Calculated properties

| crystal | case | theory | remark | B 1s binding energy (referenced to the vacuum level of the adsorbate-free surface, calibrated to one measured line) [eV] |
|---|---|---|---|---|
| amorphous Si2N2O terminated with 1.7 NH2, 3.4 OH and 3.4 NH per nm² | B atom (bonded to 3 Cl, and to O of the surface) of intact adsorbed BCl3, at a coverage of 0.85/nm² | r2SCAN ΔSCF on r2SCAN+rVV10 geometries | its lab check passed, but had no case like this; one small patch, and a learned potential made the glass; the surface is metastable, as it has a lower form; a bond of the surface opens | 197.17 |